Simulation summary

DFT (PBEsol) predicts that a nanosheet of Nb4Te3SSe4 (uniaxial strain ε_xx = +0.8%, x ∥ shortest lattice vector) has a calculated band gap of 0.00 eV.

HSE06@PBE gives monoclinic BaSrSb4O12 [P2/m, #10] (ε_[100] = +2.25%, uniaxial) a calculated band gap of 4.51 eV.